First-principles data

We ran r²SCAN on Br on O's site in monoclinic HfO2 (P21/c) (charge -1, on the O site with 3 Hf at 2.04 to 2.14 Å) (remark: such values missed their lab check, which had only other elements; the frozen core may make Hf's shifts 10 to 20% too large) and found that its initial-state ΔE<sub>B</sub>(Hf 4f), defective minus perfect crystal, for a single atom 5.2 Å from the defect centre (lower signed value of 2 site types there) is -0.92 eV and its initial-state ΔE<sub>B</sub>(Hf 4f) w.r.t. perfect crystal (one atom at r = 5.2 Å from defect center, higher-valued of 2 site types at this r) is -0.62 eV.